Within r2SCAN meta-GGA, Sn3AsP2 (space group I4/mmm, No. 139) is found to have a nearest neighbours (Sn–P) of 2.75 Å and a nearest neighbours (Sn–As) of 2.81 Å.
Within r²SCAN+rVV10, Ba3Ga2Sb4 (space group C2/c, No. 15) is found to have a shear modulus of 16.1 GPa, a Young's modulus of 41.8 GPa, a Poisson ratio of 0.30, a density of 5.37 g/cm³, a hydrostatic bulk modulus of 34.7 GPa and a universal anisotropy index of 1.6.
SrMgRh (space group Pnma) was studied in r2SCAN meta-GGA (remark: metallic, and in good metals electrons carry most of the heat), where its bulk over shear modulus equals 1.96, its longitudinal sound speed equals 4.12 km/s, its transverse sound speed equals 2.27 km/s, its mean sound speed equals 2.53 km/s, its Debye temperature equals 264 K and its minimum lattice thermal conductivity equals 0.59 W/(m K).
Na3Er2TmO6 (space group C2/m, No. 12) was studied in r2SCAN meta-GGA, where its mean electron mass equals 0.42 m_e.